DFT results

Task: estimate the MACE-MPA-0 (machine-learned potential) result for rhombohedral Al3ScO6 (R-3).
Answer: elastic constant C44 106.1 GPa, Poisson's ratio (Hill average) 0.322, longitudinal speed of sound in a polycrystal 8.818 km/s, transverse speed of sound in a polycrystal 4.515 km/s and elastic Debye temperature 701.0 K